[VASP (PBEsol with hybrid band edges)] SnS, doped with 10^19.95 cm⁻³ Na and 10^19.6 cm⁻³ Sb, grown at 375 °C with anion share 1 (remark: in holes, at the solubility limit): log10 of the doping limit per cm³ = 19.87
[VASP (PBEsol with hybrid band edges)] 4H-SiC with gallium doping of 10^19.4 cm⁻³ for a growth temperature of 1200 °C and an anion share of 1 (remark: in holes, at the solubility limit): log10 of the doping limit per cm³ = 14.51
[VASP (PBEsol with hybrid band edges)] 4H-SiC with boron doping of 10^20.15 cm⁻³ for a growth temperature of 1600 °C and an anion share of 1 (remark: in holes, at the solubility limit): log10 of the doping limit per cm³ = 16.23
[VASP (PBEsol with hybrid band edges)] GaSe, doped with 10^18 cm⁻³ Cd, grown at 800 °C with anion share 0.77 (remark: in holes, at the solubility limit): log10 of the doping limit per cm³ = 16.20